Computed values

| Formula | Theory | Result |
|---|---|---|
| Zn center in Al₃Ga₃₃N₃₆ | VASP (PBE+U) | energy barrier for hole capture 0.0548 eV; decimal logarithm of the coefficient of hole capture -5.03 cm³/s |
| Zn center in GaN | VASP (PBE+U) | energy barrier for hole capture 0.0383 eV |
| C in Al13Ga23N36 | HSE06 configuration-coordinate curves (equal parabolas), with PBE+U band edges corrected to HSE06 | energy barrier for hole capture 0.347 eV |